First-principles data

Q: What does PET-OMat-S (machine-learned potential) give for Ba2SrMg2As4 (C2/m)?
A: The transverse elastic wave velocity in the polycrystal is 2.291 km s⁻¹ and the θD from elastic constants is 246.0 K.

Task: estimate the MACE-MPA-0 (machine-learned potential) result for Sc4Zr2In2ON (I4/mmm, #139).
Answer: transverse elastic wave velocity in the polycrystal 3.453 km s⁻¹ and θD from elastic constants 433.7 K

Q: What does PBEsol give for ordered Ba0.5Sr0.5Ca2P2 (C2/m, #12)?
A: The transverse elastic wave velocity in the polycrystal is 2.821 km s⁻¹ and the θD from elastic constants is 305.0 K.

Task: estimate the PET-OMat-S (machine-learned potential) result for Sc3Ti2GaCo6 (Immm).
Answer: transverse elastic wave velocity in the polycrystal 2.908 km s⁻¹ and θD from elastic constants 403.6 K

Q: What does MACE-MPA-0 (machine-learned potential) give for KInSiGeO6 (C2)?
A: The transverse elastic wave velocity in the polycrystal is 3.355 km s⁻¹ and the θD from elastic constants is 467.6 K.

Task: estimate the PBEsol result for Cs4Rb2OTe2 (C2/m, #12).
Answer: transverse elastic wave velocity in the polycrystal 1.318 km s⁻¹ and θD from elastic constants 128.6 K

Task: estimate the PBEsol result for Fe2Ni3Cu (P4/mmm, #123).
Answer: transverse elastic wave velocity in the polycrystal 3.198 km s⁻¹ and θD from elastic constants 481.7 K

Q: What does PBEsol give for TiWCrC3 (P3m1, #156)?
A: The transverse elastic wave velocity in the polycrystal is 4.356 km s⁻¹ and the θD from elastic constants is 679.7 K.

Task: estimate the PBEsol+U result for LiAg3TiSe2S2 (Cmm2).
Answer: transverse elastic wave velocity in the polycrystal 1.637 km s⁻¹ and θD from elastic constants 191.0 K

Task: estimate the PET-OMat-S (machine-learned potential) result for LaYRu2Ge2Si4 (Amm2, #38).
Answer: transverse elastic wave velocity in the polycrystal 2.737 km s⁻¹ and θD from elastic constants 345.1 K

Q: What does HSE06 give for WRuIrCo (Pmmm, #47)?
A: The transverse elastic wave velocity in the polycrystal is 3.595 km s⁻¹ and the θD from elastic constants is 502.7 K.

Q: What does Stillinger-Weber (force field) give for ordered Cd0.25Zn0.5Hg0.25Se0.75Te0.25 (Cm, #8)?
A: The transverse elastic wave velocity in the polycrystal is 2.044 km s⁻¹ and the θD from elastic constants is 227.7 K.

Task: estimate the PBEsol result for Zn3PCl3 (Pm, #6).
Answer: transverse elastic wave velocity in the polycrystal 2.037 km s⁻¹ and θD from elastic constants 235.6 K

Q: What does r2SCAN give for Y3Sc2InN6 (Cmmm)?
A: The transverse elastic wave velocity in the polycrystal is 4.716 km s⁻¹ and the θD from elastic constants is 653.6 K.

Q: What does PBEsol give for SrCu3O4 (P4/mmm, #123)?
A: The transverse elastic wave velocity in the polycrystal is 2.726 km s⁻¹ and the θD from elastic constants is 384.9 K.

Q: What does BEEF-vdW give for ScBi2S4Br (C2/m, #12)?
A: The transverse elastic wave velocity in the polycrystal is 1.869 km s⁻¹ and the θD from elastic constants is 206.5 K.

Q: What does PET-OMAD-S (machine-learned potential) give for NiPt3Si8 (Pm-3m, #221)?
A: The transverse elastic wave velocity in the polycrystal is 1.796 km s⁻¹ and the θD from elastic constants is 245.1 K.

Task: estimate the SevenNet-0+D3(BJ) (machine-learned potential) result for MgZrTiO5 (Cmc2_1, #36).
Answer: transverse elastic wave velocity in the polycrystal 3.764 km s⁻¹ and θD from elastic constants 540.5 K

Task: estimate the SevenNet-l3i5 (machine-learned potential) result for BaSrCrTaO6 (F-43m, #216) (remark: not the ground state).
Answer: transverse elastic wave velocity in the polycrystal 3.571 km s⁻¹ and θD from elastic constants 500.6 K

Q: What does PET-OMAD-S (machine-learned potential) give for AlIn2As3 (P6_322, #182)?
A: The transverse elastic wave velocity in the polycrystal is 1.575 km s⁻¹ and the θD from elastic constants is 190.7 K.

Task: estimate the MACE-MPA-0 (machine-learned potential) result for MoSiGe (P3_212, #153).
Answer: transverse elastic wave velocity in the polycrystal 4.073 km s⁻¹ and θD from elastic constants 553.4 K

Q: What does PET-OMat-S (machine-learned potential) give for ordered Al0.5InGa0.5SSe2 (P1, #1)?
A: The transverse elastic wave velocity in the polycrystal is 1.841 km s⁻¹ and the θD from elastic constants is 200.8 K.

Q: What does PBEsol give for SrCaHf3O8 (Cm, #8)?
A: The transverse elastic wave velocity in the polycrystal is 2.704 km s⁻¹ and the θD from elastic constants is 370.1 K.

Task: estimate the PET-OMat-S (machine-learned potential) result for CoIr5Ni3 (P31m, #157).
Answer: transverse elastic wave velocity in the polycrystal 2.879 km s⁻¹ and θD from elastic constants 404.8 K